{"formula": "freestanding (-101)-oriented monoclinic ZrO2 (P21/c) thin film with a thickness of 8 cation layers", "case": "after adsorption of 1 HCl per 35 Å² on each of the two surfaces", "xc": "PBEsol on r2SCAN+rVV10 geometries", "remark": "not checked against measurements; sensitive to the arrangement of H", "magnitude of the difference between its faces' vacuum levels [eV]": 0.00}
{"formula": "Pbcn HfO2 (111) slab in vacuum (5 cation layers)", "case": "indexing cell 4.9 Å × 5.7 Å × 5.2 Å, H2O uptake of 4 per 48 Å² per side", "xc": "r2SCAN+rVV10", "remark": "not checked against measurements; some molecules are loosely bound and turn easily; sensitive to the arrangement of H", "magnitude of the difference between its faces' vacuum levels [eV]": 0.42, "change in ionisation energy from the bare film (from the bulk band edge, mean of both faces) [eV]": -0.78}